SnMoSSe3 (space group P3m1); rev-vdW-DF2; D_calc: 6.035 g/cm3; average nearest-neighbor distance ⟨dNN⟩: 2.636 Å; a: 3.403 Å; c-axis length: 13.26 Å; mean bond length between the Sn site and its 6 nearest neighbours: 2.776 Å